DFT results

With PET-MAD-S 1.6 (machine-learned potential), we obtain for InMg2Rh3(101) surface in P4/mmm (11.9 Å film) a surface energy σ of 1.88 J/m2.
Calculations on the Zn(Hf)^0 defect in CuHf4Zn in P4/mcc (24-atom cell, from the pure elements) with r2SCAN+D3(BJ) yield an E_f of 0.45 eV.
With HISS, we obtain for Ta2W in P-3m1 a near-Fermi-level density of states (DOS, window half-width ≈ 0.2 eV) of 0.690 states/eV per atom and a ⟨v_F⟩ of 5.123 10⁵ m/s.
With r2SCAN, we obtain for HfPdSi(10-10) surface in P-62m (18.9 Å film) an E_vac − E_F of 4.22 eV.
Calculations on the Pd(Ni) defect in Hf2NiZr in P4/mmm (1 in 8) with r2SCAN yield a substitution energy of -0.50 eV.
Calculations on the S(O) defect in Al2OZr3 in P4132 (1 in 4) with WC yield a near-Fermi-level density of states (DOS, window half-width ≈ 0.4 eV) of 0.508 states/eV per atom.
Calculations on Al3Ca3NiSi2(10-10) surface in P-62m (17.7 Å film) with r2SCAN+rVV10 yield an E_vac − E_F of 3.08 eV.
With HSE06+D3(BJ), we obtain for ReS6TaW in Cm a calculated E_g (direct) of 1.684 eV and a hole eff. mass (directional harmonic avg.) of 0.715 m_e.
Calculations on Sn3PS4F3 in R3 with HSE06 yield a calculated widest band gap in the vicinity of the Fermi level of 2.899 eV and a calculated HOMO-LUMO energy gap ΔE_HL of 2.899 eV.
Calculations on AuV5(100) surface in Cmmm (8.7 Å film) with HSE06 (remark: doubtful: it includes the strain energy of another functional's geometry) yield a surface energy σ of 2.57 J/m2.
Calculations on the S(As) defect (site 1 of 2) in As3In5N2 in Imm2 (1 in 9) with PBEsol (remark: doubtful: it relaxed to a cell whose proportions differ from the given one's by over 8%) yield a near-Fermi-level density of states (DOS, window half-width ≈ 0.4 eV) of 0.138 states/eV per atom.
With LDA, we obtain for the (001) surface of rock-salt YSe in Fm-3m (8.5 Å film) a calculated band gap of 0.00 eV. Experiment gives bulk YSe (Fm-3m) a band gap of 0 eV (a metal, no gap).